amorphous InGaZnO4 cooled from the melt at 3 K/ps, O atom (bonded to 2 In, 1 Ga and 1 Zn; 2.73 Å from the defect) at an O vacancy holding two H (charge 0; as two H on metals; the missing O was bonded to 2 In and 1 Ga; nearest metals Ga at 1.9 Å, In at 2.0 Å, In at 2.5 Å, Zn at 3.1 Å and Ga at 3.4 Å); DFT (r2SCAN) (remark: not checked against measurements; a learned potential made the glass; with the core hole its sign may differ); initial-state oxygen 1s core-electron binding energy minus its mean value in the film without defects 0.06 eV; defect-induced initial-state shift in the O 1s binding energy of the same atom -0.01 eV